Simulation summary

compound; symmetry; system; theory; mean transverse strain ε_trans [%]
copper tin germanide (Cu₈SnGe); P422, #89; +0.5% [110] uniaxial strain; r2SCAN; -0.168